Calculated properties

According to r2SCAN+D3(BJ), the (110) surface of MgZrZn2 in Fm-3m (20.7 Å film) has a calculated band gap of 0.00 eV.
According to r2SCAN, the (010) surface of Sr2Cu in Pnma (6.4 Å film) has a calculated band gap of 0.00 eV.
According to PBEsol, RbCs$_2$AsF$_6$(110) in No. 225 (13.3-Å-thick slab) has a calculated band gap of 3.89 eV.
According to SCAN+rVV10, IrPTe(010) in No. 29 (12.1-Å-thick slab) has a calculated band gap of 0.82 eV.